Calculated properties

LDA predicts that a thin film exposing the (10$\bar{1}$0) face of NbMo$_{2}$ (roughly 12 Å in thickness, a {211} face of the cubic parent, outermost molybdenum substituted with rhenium) (remark: doubtful) has a DOS near E$_{F}$ (about ±0.2 eV) of 0.798 states/eV per atom.
r2SCAN+rVV10 gives the (001) surface of Sr in Im-3m (7.0 Å film) a DOS near E$_{F}$ (about ±0.2 eV) of 1.576 states/eV per atom.
PBE+SOC predicts that hcp Ru(0001) surface (4.2 Å slab) has a DOS near E$_{F}$ (about ±0.2 eV) of 1.332 states/eV per atom.
LDA gives SnCuO2 in P4mm a DOS near E$_{F}$ (about ±0.2 eV) of 0.427 states/eV per atom and an average electron speed at the Fermi level of 3.310 10⁵ m/s.
PBE predicts that AuCu$_{3}$Sn$_{4}$ in P$\bar{3}$m1 has a DOS near E$_{F}$ (about ±0.2 eV) of 0.351 states/eV per atom.
PBE predicts that tetragonal MoO$_{2}$(100) surface (11.7 Å slab) has a DOS near E$_{F}$ (about ±0.2 eV) of 0.379 states/eV per atom, an electron spin polarization in an energy window around E$_{F}$ of 30.87 % and a maximum atom-resolved spin moment of 1.067 Bohr magnetons.
WC gives W$_{2}$MoGeSi$_{5}$(010) surface in Cm (9.2 Å slab) a DOS near E$_{F}$ (about ±0.2 eV) of 0.563 states/eV per atom.
PBEsol predicts that a thin film exposing the (100) face of Pd$_{2}$Au$_{3}$ (roughly 8 Å in thickness, a {211} face of the cubic parent, outermost palladium substituted with silver) has a DOS near E$_{F}$ (about ±0.2 eV) of 0.373 states/eV per atom.
LDA gives a (111) film of Sc3Al (about 10 Å thick, with Zr for the outermost Sc) a DOS near E$_{F}$ (about ±0.2 eV) of 1.368 states/eV per atom.
LDA predicts that Zr$_{2}$Au in I4/mmm (remark: doubtful) has a DOS near E$_{F}$ (about ±0.2 eV) of 0.544 states/eV per atom.
PBEsol predicts that the (110) surface of TiCo2Al in P4/mmm (6.2 Å film) has a DOS near E$_{F}$ (about ±0.2 eV) of 0.578 states/eV per atom.
PBE+D2 predicts that a sheet of ZrSeTe in P-3m1 (1 layer) has a DOS near E$_{F}$ (about ±0.2 eV) of 0.263 states/eV per atom.
PBE predicts that Li$_{5}$Al$_{4}$(11$\bar{2}$0) surface in P$\bar{3}$m1 (8.9 Å slab) has a DOS near E$_{F}$ (about ±0.2 eV) of 0.338 states/eV per atom.
LDA predicts that Sn5C4Ge in R3m has a DOS near E$_{F}$ (about ±0.2 eV) of 0.156 states/eV per atom.
rev-vdW-DF2 predicts that GaCCl in P$\bar{3}$m1 has a DOS near E$_{F}$ (about ±0.2 eV) of 0.121 states/eV per atom.
r²SCAN predicts that WNb in Cmmm has a DOS near E$_{F}$ (about ±0.2 eV) of 0.664 states/eV per atom and an average electron speed at the Fermi level of 7.102 10⁵ m/s.
PBEsol predicts that the (100) surface of HfZrSi2 in Pmn21 (5.6 Å film) has a DOS near E$_{F}$ (about ±0.2 eV) of 0.408 states/eV per atom.
PBE predicts that GdYSb2 in R-3m (remark: doubtful) has a DOS near E$_{F}$ (about ±0.2 eV) of 0.157 states/eV per atom and an electron spin polarization in an energy window around E$_{F}$ of 1.77 %.
PBE predicts that the (001) surface of SnGe in Pmma (18.5 Å film, hydrogen-capped) has a DOS near E$_{F}$ (about ±0.2 eV) of 0.047 states/eV per atom.
PBEsol gives B2 IrAl(110) surface in Pm$\bar{3}$m (6.3 Å slab) a DOS near E$_{F}$ (about ±0.2 eV) of 0.505 states/eV per atom.
PBE gives anti-CdI2-type Ti$_{2}$O(11$\bar{2}$0) surface in P$\bar{3}$m1 (7.4 Å slab) a DOS near E$_{F}$ (about ±0.2 eV) of 0.907 states/eV per atom.
PBEsol predicts that Heusler FeCo2In in Fm-3m (remark: doubtful) has a DOS near E$_{F}$ (about ±0.2 eV) of 0.341 states/eV per atom and an electron spin polarization in an energy window around E$_{F}$ of 23.91 %.
PBEsol predicts that B20 RhGe(001) surface in P2$_{1}$3 (9.7 Å slab) has a DOS near E$_{F}$ (about ±0.2 eV) of 0.546 states/eV per atom.
PBE gives Cu$_{2}$As in P4/nmm a DOS near E$_{F}$ (about ±0.2 eV) of 0.358 states/eV per atom.